Formula & System & Functional & Remark & Shortest N-Al bond distance [Å] & N-Al bond length (max) [Å] & N–Hf bond length to the adsorbate [Å] \\
\hline
bare AlN(10-10) & surface N atom (bonded to 3 Al, and to Hf of the adsorbate; 0.2 Å above the adsorbate-free surface's top heavy atom; one of 2 alike) beside reacted HfCp(NMe2)3 (split into C9H17HfN2 (on Al and N) and C2H6N (on Al)), coverage 0.59 per nm² & r2SCAN+rVV10 & other products may be lower & 1.86 & 1.97 & 2.23 \\